First-principles data

DFT (r2SCAN) gives monoclinic Gd₂WO₆ [P2/c, no. 13] a mean Bader charge (Gd) of 2.21 e, a mean Bader charge (W) of 3.11 e and a mean Bader charge (O) of -1.26 e.
DFT (r2SCAN) predicts that tetragonal Ti₅AgZn₄ [P4/mmm, no. 123] has a net magnetic moment of 0.00 μB per atom.
DFT (r2SCAN) predicts that orthorhombic Y₄Ni₃Zn [Pmm2, no. 25] has an absorption of a small sphere in water (400 to 700 nm) of 20 μm²/μm³ and an absorption of a small sphere in water (700 to 1350 nm) of 5.5 μm²/μm³.
r2SCAN+rVV10 shifted to the HSE06 gap predicts that OsBr5 [P-1] has a refractive index at 589 nm (at 24° from a) of 3.05, a refractive index at 589 nm (at 28° from c) of 2.70 and a refractive index at 589 nm (at 50° from b) of 2.94.
r2SCAN+rVV10 shifted to the HSE06 gap gives tetragonal Cs₂NaHoI₆ [I4/m, no. 87] a refractive index at long wavelengths of 1.90, an electronic permittivity of 3.61, a refractive index at 589 nm of 1.96, a birefringence at long wavelengths of 0.005, a birefringence at 589 nm of 0.005 and a Abbe number of 21.
hybrid DFT (HSE06) predicts that rhombohedral AgNiF₃ [R3̄c, no. 167] has a computed least direct gap of 4.17 eV.
DFT (r2SCAN) gives tetragonal Ni₅GaS [P4/mmm, no. 123] a volume of 11.3 Å³ per atom.
DFT (r2SCAN) gives hexagonal Sc₆IrP₂ [P6̄2m, no. 189] a width of hyperbolic range of 0.00 eV and a mean interband ε2 from 800 to 2500 nm of 31.
r2SCAN+rVV10 gives trigonal Mg₂Ga₂Te₅ [P3̄m1, no. 164] a nearest neighbours (Ga–Te) of 2.53 Å and a nearest neighbours (Mg–Te) of 2.85 Å.
DFT (r2SCAN) gives tetragonal YNi₄Pd₈ [I4/mmm, no. 139] a volume of 14.7 Å³ per atom.
DFT (r2SCAN) gives tetragonal MnRhGa₂ [P4/mmm, no. 123] a colour CIELAB (L*) of 73, a colour CIELAB (a*) of 5, a colour CIELAB (b*) of 1 and a colour CIELAB (C*) of 5.
r2SCAN+rVV10 predicts that monoclinic InZr₂S₄ [P2/m, no. 10] has a mean Bader charge (In) of 0.70 e, a mean Bader charge (Zr) of 2.06 e and a mean Bader charge (S) of -1.21 e.
r2SCAN+U predicts that tetragonal RbCr₄O₈ [I4/m, no. 87] has a mean Bader basin volume (Rb) of 20.7 Å³, a mean Bader basin volume (Cr) of 7.1 Å³ and a mean Bader basin volume (O) of 11.7 Å³.
r2SCAN+rVV10 predicts that Tl2Ho2USe6 [C2/m] has a mean Bader basin volume (Tl) of 32.1 Å³, a mean Bader basin volume (Ho) of 16.0 Å³, a mean Bader basin volume (U) of 20.7 Å³ and a mean Bader basin volume (Se) of 35.5 Å³.
DFT (r2SCAN) gives Zr3Co8In [P3m1] a nearest neighbours (Co–Co) of 2.41 Å, a nearest neighbours (Zr–Co) of 2.81 Å and a nearest neighbours (Co–In) of 2.86 Å.
DFT (r2SCAN) predicts that monoclinic Ca(NH₂)₂ [P2₁/c, no. 14] has a bulk modulus of 37 GPa.
DFT (r2SCAN) predicts that cubic MgAuZn₄ [F4̄3m, no. 216] has a shear modulus of 26.3 GPa, a Young's modulus of 72.5 GPa, a Poisson ratio of 0.38, a density of 8.79 g/cm³, a hydrostatic bulk modulus of 98.1 GPa and a universal anisotropy index of 2.0.
r2SCAN+U gives NaSrVF6 [P312] an electron mass (along c) of 26 m_e.
DFT (r2SCAN) predicts that monoclinic Ca₈CuZn₂ [Cm, no. 8] has a field gradient Vzz (Cu) of -1.92 ×10²¹ V/m², a field gradient's asymmetry (Cu) of 0.65, a quadrupole coupling size (Cu) of 10.2 MHz, a highest NQR line (Cu) of 5.45 MHz, a field gradient Vzz (Zn) of -1.76 ×10²¹ V/m² and a field gradient's asymmetry (Zn) of 0.43.
DFT (r2SCAN) predicts that KIrPtGe2 [I-4m2] has a states at the Fermi level of 0.21 per eV per atom.
DFT (r2SCAN) predicts that orthorhombic YIrH₅ [Immm, no. 71] has a computed band gap with spin-orbit coupling of 0.00 eV.
r2SCAN+rVV10 shifted to the HSE06 gap predicts that Cs2ZrI4Br2 [C2/m] has a refractive index at long wavelengths of 2.07, an electronic permittivity of 4.30, a refractive index at 589 nm of 2.22, a birefringence at long wavelengths of 0.075, a birefringence at 589 nm of 0.130 and a Abbe number of 7.6.
DFT (r2SCAN) predicts that U2TiS5 [Pnma] has an electrons per atom (filled shells, U 6d) of 2.1, an electrons per atom (filled shells, U 5f) of 3.1, a band centre from the Fermi level (filled shells, U 5f) of -0.67 eV, an electrons per atom (filled shells, Ti 3d) of 2.6, a band centre from the Fermi level (filled shells, Ti 3d) of -3.33 eV and an electrons per atom (filled shells, S 3p) of 4.5.
DFT (r2SCAN) predicts that tetragonal CaRhPdAs₂ [I4̄m2, no. 119] has a mean Bader charge (Ca) of 1.44 e, a mean Bader charge (Rh) of -0.41 e, a mean Bader charge (Pd) of -0.34 e and a mean Bader charge (As) of -0.35 e.
hybrid DFT (HSE06) gives trigonal AgMgVCl₆ [P3̄1c, no. 163] a computed band gap of 2.61 eV.
DFT (r2SCAN) gives tetragonal Li₂MgSnS₄ [I4̄, no. 82] a mean Bader charge (Li) of 0.89 e, a mean Bader charge (Mg) of 1.67 e, a mean Bader charge (Sn) of 1.63 e and a mean Bader charge (S) of -1.27 e.
DFT (r2SCAN) predicts that tetragonal NbAgZn₆ [P4/mmm, no. 123] has a nearest neighbours (Ag–Zn) of 2.70 Å, a nearest neighbours (Zn–Zn) of 2.70 Å and a nearest neighbours (Nb–Zn) of 2.73 Å.
DFT (r2SCAN) gives orthorhombic CaScGaS₄ [Imma, no. 74] a mean electron effective mass of 0.28 electron masses.
r2SCAN+rVV10 gives SnSiSe3 [P-31m] a reflectance (450 nm) of 31 %, a reflectance (550 nm) of 34 %, a reflectance (633 nm) of 32 % and a reflectance (650 nm) of 31 %.
DFT (r2SCAN) predicts that Zr4GaGe [P4/mcc] has an electrons per atom (filled shells, Zr 4d) of 3.0, a band centre from the Fermi level (filled shells, Zr 4d) of -1.22 eV, an electrons per atom (filled shells, Ga 4s) of 1.1, a band centre from the Fermi level (filled shells, Ga 4s) of -6.38 eV, an electrons per atom (filled shells, Ga 4p) of 2.5 and a band centre from the Fermi level (filled shells, Ga 4p) of -2.03 eV.
DFT (r2SCAN) gives hexagonal Eu(ClO₄)₃ [P6₃/m, no. 176] a mean Bader charge (Eu) of 2.28 e, a mean Bader charge (Cl) of 3.46 e and a mean Bader charge (O) of -1.05 e.
DFT (r2SCAN) predicts that tetragonal SrZrRh₂ [P4/mmm, no. 123] has a plasma frequency of 4.10 eV, a rms Fermi velocity of 6.38 ×10⁵ m/s, a resistivity times mean free path of 19.5 ×10⁻¹⁶ Ω m², a lowest plasma frequency of 4.00 eV, a highest plasma frequency of 4.29 eV and a resistivity times mean free path along best axis of 17.5 ×10⁻¹⁶ Ω m².